HSE03 predicts that monoclinic AgCuHfP2 [Cm, monoclinic] has a DOS near E_F (about ±0.4 eV) of 0.084 states/eV per atom. HSE06 hybrid DFT predicts that the (010) surface of Li3TaO4 [C2/m] (7.6 Å film) has an electron affinity of 4.3 eV. r2SCAN meta-GGA predicts that a trigonal BaBi2O6(10-11) slab [P-31m, trigonal] (slab thickness = 14.8 Å) has a VBM depth below vacuum of 6.9 eV. Experiment gives SiO2 (amorphous) an electron affinity of 0.9 eV (298 K). HSE06 hybrid DFT predicts that the (110) surface of stishovite (SiO2) [P42/mnm] (8.9 Å film) has an electron affinity of 3.3 eV.